DFT results

Si₂₈B₆P₄O₇₅ model of BPSG with three B and two P for every 14 Si, reaction B-O + H2S → B-SH + H-O of one molecule with one B-O bond, at one 1.36 Å bond picked as typical, with the attacked B bonded to 3 O, and the leaving O to 1 B and 1 Si at an angle of 137° to the bond
functional: r²SCAN+rVV10
remark: the glass is a bond-switching model
ZPE correction to the energy of the unreacted molecule next to the bond (relative to the free gas and bare glass): 0.10 eV

MgZnO2 (Pmc21) with Al on 3.12% of the Mg sites (6.6×10²⁰ cm⁻³), ordered alloy, periodic array of neutral dopants, at the undoped r2SCAN lattice, no spin-orbit coupling
functional: LAK on r²SCAN geometries
remark: not checked against measurements
Fermi level position with respect to the conduction band edge (EF − Ec): 0.735 eV